Within HSE06-D3(BJ)//r²SCAN+rVV10, the etch step F(g) → F (on the site's own Si), with the surface's Si-Si parted (the first reaction of F• near the Si-Si dimer bond of (*Si)2(*SiF)SiF; biaxially strained by -2%) on Si(100)-(2×1), with one F on each dimer atom (1.14 nm² cell) (remark: this method missed its lab check on barriers; a barrierless path may exist; another bond may react more easily; semilocal DFT tends to lower or remove radicals' barriers; the etchant has already bound at the start; the saddle may be that of another motion) is found to have a transition-state energy minus the sum of the isolated reactant energies of -2.69 eV.
Within optB86b-vdW on r²SCAN geometries, potassium diffusion by exchange with a vacancy in W<sub>2</sub>C (tungsten hemicarbide) in P-31m, trigonal (on W's site, paired with a vacancy of W) (remark: not checked against measurements) is found to have a binding energy of the solute–vacancy pair (positive values mean binding) of 1.95 eV.
Within r²SCAN+rVV10, CF<sub>4</sub> adsorbed on fluorinated bixbyite Y<sub>2</sub>O<sub>3</sub>(111) with 3.1 bridging F per nm² (coverage 0.52 per nm², intact) is found to have a net QTAIM charge of the adsorbate of -0.02 e and an adsorption-induced change in vacuum level, ΔE<sub>vac</sub> of -0.15 eV.
N on O's site near the interface of amorphous SiO2 on amorphous InGaZnO4 (1.1 Å into the amorphous InGaZnO4 from interface 2) was studied in TASK (remark: one site in one model; a metastable level in HSE06; the glass itself may hold the carrier; includes a wider rearrangement of the stack; the same calculation in HSE06 missed its lab check), where its Fermi level above the amorphous InGaZnO<sub>4</sub> VBM at which charge states +2 and +1 have equal formation energy equals 0.60 eV.
The reaction AlMe3 → AlMe2* + Me* (dissociative adsorption) on bare monoclinic WO<sub>3</sub>(001) (1.08 nm² cell) was studied in transition-state theory on HSE06-D3(BJ)//r²SCAN+rVV10 (remark: r2SCAN+rVV10 missed its lab check on barriers), where its log10 of the reaction rate per free site in s⁻¹ from the gas at 1 Torr and 200 °C equals 1.5, its log10 of the reaction rate per free site in s⁻¹ from the gas at 1 Torr and 300 °C equals 1.0 and its log10 of the reaction rate per free site in s⁻¹ from the gas at 1 Torr and 400 °C equals 0.7.
Within binary-encounter-Bethe (BEB) theory on G0W0 levels//ωB97X-D3(BJ), gaseous CHBrI2 (name: bromodiiodomethane) (remark: this method missed its lab check) is found to have a peak electron-impact total ionization cross section (TICS) of 17.6 Å².
Within LDA on PBEsol geometries, random substitution of molybdenum by zirconium in Mo (molybdenum) in Im-3m, cubic (12.0 per 100 lattice sites) is found to have an electronic density of states at the Fermi energy, N(E<sub>F</sub>) of 0.56 states/(eV atom).
Si on Mo's site (0.3 Å into the electrode from the electrode's outer plane; nearest its centre are Si at 0.0 Å, Mo at 2.5 Å and Mo at 2.6 Å) in a stack of amorphous Al<sub>2</sub>O<sub>3</sub> film with Mo(110) top and bottom electrodes and 6.2 × 10¹⁴ cm⁻² of extra oxygen was studied in PBEsol on r²SCAN geometries (remark: atoms' shifts narrowly missed their lab check; one small model of the interface; the stack has a lower, rebuilt form), where its defect-induced Mo 3d BE shift in the initial-state approximation (one atom, 2.5 Å from the defect center) equals -0.21 eV, its defect-induced chemical shift of the molybdenum 3d binding energy (initial state, one atom, 3rd highest value among 3 environments at 2.6 Å from the defect centre) equals -0.26 eV, its defect-induced initial-state Mo 3d binding-energy shift for one atom 2.6 Å from the defect center (2nd highest value among 3 site types at that distance) equals -0.18 eV, its initial-state contribution to the defect-induced Mo 3d binding-energy shift ΔE<sub>B</sub> of an individual atom 2.6 Å from the defect center (algebraically largest of 3 distinct shifts at that distance) equals -0.01 eV, its defect-induced Mo 3d core-level binding energy shift (initial-state approximation, single atom at 2.7 Å from the defect centre, lower-valued of 2 groups there) equals 0.02 eV and its initial-state contribution to the defect-induced Mo 3d binding-energy shift ΔE<sub>B</sub> of an individual atom 2.7 Å from the defect center (algebraically higher of 2 distinct shifts at that distance) equals 0.26 eV.
Within r2SCAN meta-GGA, W at an Ti site in a-TiB<sub>2</sub> (mean over sites) (remark: not checked against measurements; a learned potential made the glass; sites were chosen for an easy hop of the host's atom) is found to have a migration barrier into a neighboring Ti vacancy of 2.66 eV.
single Pb atom on free-standing ML 1T-TiS<sub>2</sub> with a top-bottom S vacancy pair at the shortest possible separation was studied in rev-vdW-DF2 on r²SCAN+rVV10 geometries (remark: the same calculation in r2SCAN+rVV10 missed its lab check; the empty opening is metastable), where its E<sub>sheet</sub> + E<sub>free</sub> atom − E<sub>sheet</sub>+atom at the most stable site equals 3.04 eV, its saddle-point energy for passing through, measured from the free-atom limit equals -1.64 eV, its energy at the most stable site relative to an adatom on the pristine sheet equals 0.36 eV and its energy at the through-sheet saddle point with respect to an adatom on the defect-free sheet equals 1.76 eV.
Within DFT-LDA, HfO<sub>2</sub>:(Al,V) in the polar Pca2₁ phase, on 9.38% and 9.38% of cation sites respectively (stress-free, one quasi-random Hf26Al3V3O64 cell, single domain, axis 1 the long one and 3 along the polarization as counted from fluorite) (remark: not checked against measurements; functionals disagree widely) is found to have a piezoelectric coefficient e<sub>33</sub> of -1.50 C m⁻².
Within r²SCAN with semicore states, the 24 Ga atoms in a-In–Ga–Zn–O with cation ratio In:Ga:Zn = 3:2:1 (defect-free, quenched sample 7) (remark: such values missed their lab check; a learned potential made the glass) is found to have an average absolute nuclear quadrupole coupling constant C_Q of ⁷¹Ga across all sites of 17.5 MHz, a mean absolute ⁷¹Ga quadrupolar coupling constant C_Q over the 14 sites coordinated by 4 O atoms of 18.1 MHz and a mean absolute ⁷¹Ga quadrupolar coupling constant C_Q over the 10 sites coordinated by 5 O atoms of 16.6 MHz.
Ti on Si's site near the interface of nitrided SiO2 on the polar faces of 4H-SiC (3.1 Å into the 4H-SiC from interface 1, the Si face, (0001), of 4H-SiC against nitrided SiO2) was studied in r2SCAN meta-GGA (remark: one site in one model; shallow levels aren't counted), where its trap charge state in equilibrium with E<sub>F</sub> at E<sub>v</sub> of 4H-SiC equals 0.00 e and its stable charge q for a Fermi energy at the 4H-SiC conduction-band edge equals -1 e.
antipolar o-Hf<sub>0.5</sub>Zr<sub>0.5</sub>O<sub>2</sub> (Pbca) with 6.25% of cation sites occupied by Ga and 6.25% by P (stress-free, one quasi-random Hf14Zr14Ga2P2O64 cell) was studied in HSE06 on r²SCAN+rVV10 geometries (remark: not checked against measurements), where its HOMO energy relative to the polar Pca2_1 phase, anion-aligned equals 0.16 eV and its conduction band edge relative to that of the polar Pca21 phase, with levels aligned at the anions equals -0.22 eV.
Within harmonic transition-state theory on rev-vdW-DF2, SiH<sub>2</sub>Cl<sub>2</sub>* dissociation into SiH<sub>2</sub>Cl* and Cl* on Si-terminated NbSi<sub>2</sub>(10-12) with 16.3 preadsorbed F atoms per nm² (1.53 nm² cell) (remark: this method missed its lab check on clean surfaces' barriers; the surface itself rearranges; the layer rearranges into a lower form than its reference; it may split as it lands; the layer has a lower arrangement that the search missed; the barrier may be far too high, as the path may not begin at the reactant's lowest pose; counts from the reactant's rearranged layer; the top may be too high, as its layer is in a higher form than the reactant's; may include a further rebuilding of the surface) is found to have a log10 k<sub>f</sub>(200 °C) in s⁻¹ of -45.7, a log10 k<sub>f</sub>(300 °C) in s⁻¹ of -35.6 and a log10 k<sub>f</sub>(400 °C) in s⁻¹ of -28.5.
V_O–N complex near the a-HfO<sub>2</sub>/a-InGa<sub>3</sub>Zn<sub>2</sub>O<sub>8</sub> interface (1.4 Å into the amorphous InGa3Zn2O8 from interface 1) was studied in HISS (remark: one site in one model; shallow levels aren't counted; the passivant doesn't stay bonded at the defect; the defect moves or rebonds away from this site; a nearby site is lower; a lower state of another sort isn't counted; includes a wider rearrangement of the stack; a more oxidized form may be more stable; its depth differs with its charge), where its stable defect charge at E<sub>F</sub> − E<sub>V</sub> = 0, with E<sub>V</sub> that of a-InGa<sub>3</sub>Zn<sub>2</sub>O<sub>8</sub> equals 5 e and its thermodynamically stable charge state for E<sub>F</sub> at the a-InGa<sub>3</sub>Zn<sub>2</sub>O<sub>8</sub> CBM equals -1 e.